Calculated properties

formula	symmetry	system	method	result
Ca₂Sc₃Se₆	C2/m, no. 12	keeping the Ca₂Sc₃S₆ lattice	r2SCAN meta-GGA	bulk elastic modulus 92 GPa
FeIr3Ga2	P4/mmm	-	DFT (PBEsol)	density of states within about 0.2 eV of the Fermi energy 0.486 states/eV per atom; spin polarisation of the electronic states near the Fermi level -49.81 %; max. atomic spin moment m_s 3.015 μB